Computed values

Q: What does r2SCAN on HSE06 geometries give for the complex formed by interstitial Cu and a Zr dopant on a Hf site in baddeleyite-type hafnia (charge +2, spin 1/2, about C1 symmetry, nucleus: O with 1 Cu at 1.91 Å, 2 Hf at 2.15 to 2.18 Å and 1 Zr at 2.23 Å, 1.91 Å from the atom with the most spin)?
A: The net spin within the atom's Voronoi cell is 0.104 electrons.

Q: What does r2SCAN on HSE06 geometries give for interstitial Rh in 4H-silicon carbide (4H polytype, charge +2, spin 1/2, about Cs symmetry, nucleus: C with 4 Si at 1.86 to 2.01 Å and 1 Rh at 2.22 Å, 2.22 Å from the atom with the most spin)?
A: The net spin within the atom's Voronoi cell is 0.070 electrons.

Q: What does PBEsol on HSE06 geometries give for W on Hf's site next to interstitial O in HfZrO4 (Pc) (polar orthorhombic phase, Hf and Zr in alternate (001) planes, charge -1, spin 1/2, about C1 symmetry, nucleus: Hf with 7 O at 2.02 to 2.35 Å, 3.66 Å from the atom with the most spin)?
A: The net spin within the atom's Voronoi cell is 0.006 electrons.

Task: estimate the r2SCAN on HSE06 geometries result for the complex formed by interstitial Cu and a Ge substitutional in silicon (Si) (charge 0, spin 1/2, about C2v symmetry, nucleus: Si with 4 Si at 2.35 to 2.39 Å and 1 Cu at 2.42 Å, 2.42 Å from the atom with the most spin, mean of 2 alike) (remark: probably depends on the cell's size).
Answer: net spin within the atom's Voronoi cell 0.018 electrons